Formula; Space group; System; Method; Remark; Co–F nearest-neighbour bond length for charge +2 [Å]; Distance of the Co atom from the lattice site, charge +2 [Å]; Co–F nearest-neighbour bond length for charge 0 [Å]; Distance of the Co atom from the lattice site, charge 0 [Å]; Co–F nearest-neighbour bond length for charge -1 [Å]; Distance of the Co atom from the lattice site, charge -1 [Å]
α-AlF3; R-3c; substitutional Co impurity at the Al site; DD-RSH-CAM; this charge state isn't settled; 1.78; 0.39; 1.85; 0.00; 1.96; 0.00